Computed values

hydroxylated (0001)-oriented wurtzite ZnO surface with 5.6 × 10¹⁴ bridging OH/cm², band of the antisymmetric C-H stretch of CH3 bonded to Si (6 modes per cell) at the reacting site after the step O-H* + SiMe3(NMe2) → O-SiMe3* + HNMe2, 1.1 nm² cell by rev-vdW-DF2 (remark: such values missed their lab check in r2SCAN+rVV10; the slab has an unscreened polarization field; the product may have lower forms) => intensity-weighted band center in the harmonic approximation 2993 1/cm
gaseous ZrH2⁺, doublet, cation of: zirconium dihydride by ωB97X-D3(BJ) => harmonic vibrational frequency of mode 1 of 3 (ascending order) 628 1/cm, harmonic vibrational frequency of mode 2 of 3 (ascending order) 1815 1/cm, harmonic vibrational frequency of mode 3 of 3 (ascending order) 1849 1/cm
clean Si(111)-2×2 with adatoms, band of the antisymmetric deformation of BH3 bonded to Si (2 modes per cell) at the reacting site after the step B2H6(g) → BH3* + BH3(g) (at an adatom and the nearest rest atom (bare Si and bare Si)), 1.5 nm² cell by rev-vdW-DF2 (remark: the product may have lower forms) => intensity-weighted band center in the harmonic approximation 1069 1/cm
hydroxyl-terminated monoclinic HfO2(-111) with 2.3 terminal and 2.3 bridged OH per nm², band of the torsion of OH bonded to Hf (mixed with the motion of the slab's own bonds; one mode per cell) at the reacting site before the step O-H* + WF6 → O-WF5* + HF, 1.3 nm² cell by DFT (PBEsol) (remark: such values missed their lab check in r2SCAN+rVV10; less sure, as it couples to atoms that were held) => vibrational frequency in the harmonic approximation 553 1/cm
NH2/NH-terminated β-Si3N4(0001) (6.0 NH2 nm⁻², 6.0 NH nm⁻²), band of the bend of NH bonded to two Si (one mode per cell) at the reacting site after the step N-H* + SiMe3Cl → N-SiMe3* + HCl, 1.5 nm² cell by r²SCAN+rVV10 (remark: such values missed their lab check in r2SCAN+rVV10; the product may have lower forms) => vibrational frequency in the harmonic approximation 1274 1/cm
alpha-quartz SiO2 (P3221), C on Si's site next to P on Si's site, charge +1, C1 symmetry, local vibrational mode: the highest of 4 by HSE06 at r²SCAN's lattice (remark: its lab check passed, but had no case like this) => vibrational frequency in the harmonic approximation 1576 1/cm
monoclinic Ga2O3, C–vacancy defect pair (C_O–v_O), charge -2, at a 4-fold site of O and a 3-fold site of O, C1 symmetry, local vibrational mode: the only one, mainly a stretch of Ga-C by RPBE at r²SCAN's lattice (remark: its lab check passed, but had no case like this) => vibrational frequency in the harmonic approximation 932 1/cm
hydrogen-terminated germanium (100)-(2×1) with one hydrogen atom at each end of every dimer, gain peak (mostly the umbrella of CH3 bonded to Si) in the infrared difference spectrum (after less before, reacting groups only, field normal to the surface, 20 cm-1 line width) of the step Ge-H* + SiMe3(NMe2) → Ge-SiMe3* + HNMe2, 1.3 nm² cell by r²SCAN+rVV10 (remark: the product may have lower forms) => vibrational frequency in the harmonic approximation 1258 1/cm
4H-SiC, B–H defect pair (B_C–H_i), 4H polytype, charge 0, Cs symmetry, local vibrational mode: the highest of 2, mainly a stretch of B-H by HSE06 at r²SCAN's lattice => vibrational frequency in the harmonic approximation 2597 1/cm
AlN(10-10) surface with each top-layer Al capped by one NH2 and each top-layer N by one H, band of the N-H stretch of weakly hydrogen-bonded NH bonded to three Al (2 modes per cell) at the reacting site before the step N-H* + HfCl4 → N-HfCl3* + HCl, 0.9 nm² cell by HSE06-D3(BJ) => intensity-weighted band center in the harmonic approximation 3355 1/cm
HfSiO4 (I41/amd), Si on Hf's site next to interstitial H, charge +1, C1 symmetry, local vibrational mode: the 3rd highest of 3, a bend or wag of H across its bond to O, in a phonon gap by RPBE at r²SCAN's lattice (remark: its lab check passed, but had no case like this) => vibrational frequency in the harmonic approximation 767 1/cm
gaseous SnBr2I⁻, singlet, anion of: dibromoiodotin by ωB97X-D3(BJ) => harmonic vibrational frequency of mode 1 of 6 (ascending order) 56 1/cm, harmonic vibrational frequency of mode 2 of 6 (ascending order) 60 1/cm, harmonic vibrational frequency of mode 3 of 6 (ascending order) 79 1/cm, harmonic vibrational frequency of mode 4 of 6 (ascending order) 176 1/cm, harmonic vibrational frequency of mode 5 of 6 (ascending order) 206 1/cm, harmonic vibrational frequency of mode 6 of 6 (ascending order) 219 1/cm